Calculated properties

- Ru₅Rh₃Co₄ intermetallic (space group P3m1, no. 156): r²SCAN (remark: doubtful) E_form 0.07 eV/atom
- IrRuPt₈Ni₂Si₈ (space group Pm, no. 6): BLYP (remark: doubtful: it includes the strain energy of another functional's geometry) E_form -0.38 eV/atom
- GeSiO₄ (space group Pmmm, no. 47): r²SCAN E_form -2.35 eV/atom
- TlGaSe₂ (thallium gallium selenide) (space group I4/mcm, no. 140): LDA (remark: doubtful: it includes the strain energy of another functional's geometry) E_form -0.49 eV/atom
- Ag₃AuC₄N₄S₄ (space group P1, no. 1): r²SCAN E_form 0.18 eV/atom
- Sc₂PtNiZn₄ intermetallic (space group Amm2, no. 38): r²SCAN+rVV10 E_form -0.55 eV/atom
- W₄S₆TeSe (space group Pm, no. 6): rev-vdW-DF2 E_form -0.77 eV/atom
- Mo4N3 (space group Imm2): PBEsol E_form -0.55 eV/atom
- Pb₇S₃Se₄ (space group C2/m, no. 12): PBEsol E_form -0.54 eV/atom
- NbWSnS6 (space group Cm): optB86b-vdW (remark: doubtful: it includes the strain energy of another functional's geometry) E_form -0.73 eV/atom
- GaO (gallium oxide) (space group Immm, no. 71): r²SCAN+D3(BJ) E_form -1.71 eV/atom
- Hf2Zr2NbN5 (space group I4mm): PBEsol E_form -1.76 eV/atom
- RbK2Tl3I6 (space group C2/m): PBEsol (remark: doubtful: it relaxed to a cell whose proportions differ from the given one's by over 8%) E_form -1.18 eV/atom
- AgCu₉ intermetallic (space group C2/m, no. 12): PET-MAD-S 1.6 (machine-learned potential) E_form 0.04 eV/atom
- Cs₂BaCd₂O₄ (cesium barium cadmium oxide) (space group C2/m, no. 12): r²SCAN+rVV10 (remark: doubtful: it includes the strain energy of another functional's geometry) E_form -1.67 eV/atom
- BaHfV2O8 (space group P-3m1): MS-PBEl E_form -2.86 eV/atom
- Pd5Zn2Al (space group I4/mmm): PET-OMat-S (machine-learned potential) E_form -0.60 eV/atom
- Hf₄ZrSTe₉ (space group Cm, no. 8), 2D sheet, 1 layer: vdW-DF3-opt2 (remark: doubtful: it includes the strain energy of another functional's geometry) E_form -0.82 eV/atom
- Cu4Al (space group P21/m): MACE-MPA-0 (machine-learned potential) E_form -0.16 eV/atom
- CsNaPH (space group P3m1, no. 156): PBEsol E_form -0.35 eV/atom
- SrRhPdP₂ (strontium rhodium palladium phosphide) (space group I4̄m2, no. 119): PBEsol E_form -0.89 eV/atom
- SnGe₅Se₃Te₂S (space group Cm, no. 8): LDA (remark: doubtful: it includes the strain energy of another functional's geometry) E_form -0.26 eV/atom
- CoAl₃ intermetallic (space group P6₃/mmc, no. 194): r²SCAN E_form -0.38 eV/atom [measured: CoAl3 (phase not stated): formation enthalpy = -36.4 kcal/mol (298 K)]
- SrTa₂O₆ (strontium tantalum oxide) (space group P3̄1m, no. 162): r²SCAN E_form -3.28 eV/atom